## La2CdGeO6 [R-3, #148]
HSE06 results
computed bandgap energy: 4.75 eV

## YbCuSb (ytterbium copper antimonide) [P6_3/mmc, #194], treated as non-magnetic
r²SCAN results
computed bandgap energy: 0.00 eV